Calculations on orthorhombic Bi$_{2}$WO$_{6}$ (Aea2, no. 41) ((100) biaxial strain, ε = -2%) with DFT (r2SCAN) (remark: doubtful) yield a mean electron mass of 1.69 m_e.